DFT results

orthorhombic Al3CaPd2 (#63) by r²SCAN => average Bader volume of Ca 15.0 Å^3, average Bader volume of Pd 28.5 Å^3, average Bader volume of Al 12.9 Å^3
orthorhombic CoGeHf (#62) by r²SCAN => average Bader volume of Hf 13.7 Å^3, average Bader volume of Co 13.7 Å^3, average Bader volume of Ge 17.9 Å^3
orthorhombic Ag4Ga2Sr (#65) by r²SCAN => average Bader volume of Sr 19.6 Å^3, average Bader volume of Ag 21.0 Å^3, average Bader volume of Ga 20.2 Å^3
monoclinic C5H8N6O (#14) by r2SCAN+rVV10 => average Bader volume of C 8.0 Å^3, average Bader volume of H 2.9 Å^3, average Bader volume of O 17.0 Å^3, average Bader volume of N 18.0 Å^3
BiZnVO5 (P21/c) by r²SCAN => average Bader volume of Bi 20.2 Å^3, average Bader volume of Zn 9.0 Å^3, average Bader volume of V 7.6 Å^3, average Bader volume of O 15.0 Å^3
orthorhombic Mg5Sn6 (#71) by r²SCAN => average Bader volume of Mg 7.6 Å^3, average Bader volume of Sn 38.8 Å^3
monoclinic GaPd2Pt3 (#12) by r²SCAN => average Bader volume of Pd 14.7 Å^3, average Bader volume of Pt 16.6 Å^3, average Bader volume of Ga 10.6 Å^3
orthorhombic CH2N5Rb (#62) by r2SCAN+rVV10 => average Bader volume of Rb 26.4 Å^3, average Bader volume of C 5.5 Å^3, average Bader volume of N 14.3 Å^3, average Bader volume of H 2.8 Å^3
tetragonal BeGe2N4Zn (#82) by r²SCAN => average Bader volume of Zn 10.0 Å^3, average Bader volume of Be 1.6 Å^3, average Bader volume of Ge 8.5 Å^3, average Bader volume of N 13.3 Å^3
monoclinic TaS3 (P21/m) by r2SCAN+rVV10 => average Bader volume of Ta 11.6 Å^3, average Bader volume of S 21.1 Å^3
orthorhombic Co2F8NaNi (#65) by r2SCAN+U => average Bader volume of Na 7.3 Å^3, average Bader volume of Ni 8.8 Å^3, average Bader volume of Co 8.4 Å^3, average Bader volume of F 13.4 Å^3
tetragonal CrCuGa2Pt4 (#123) by r²SCAN => average Bader volume of Cr 9.8 Å^3, average Bader volume of Pt 18.2 Å^3, average Bader volume of Cu 10.3 Å^3, average Bader volume of Ga 10.8 Å^3
triclinic FeMg2O3 (#2) by r2SCAN+U => average Bader volume of Mg 4.5 Å^3, average Bader volume of Fe 9.1 Å^3, average Bader volume of O 13.2 Å^3
orthorhombic MoO6PTl (#70) by r²SCAN => average Bader volume of Tl 30.2 Å^3, average Bader volume of Mo 9.1 Å^3, average Bader volume of P 2.8 Å^3, average Bader volume of O 15.0 Å^3
tetragonal KNpO4Rb (#107) by r2SCAN+U => average Bader volume of Rb 25.4 Å^3, average Bader volume of K 20.6 Å^3, average Bader volume of Np 13.9 Å^3, average Bader volume of O 16.3 Å^3
monoclinic N2OZr2 (#12) by r²SCAN => average Bader volume of Zr 11.0 Å^3, average Bader volume of O 16.3 Å^3, average Bader volume of N 15.9 Å^3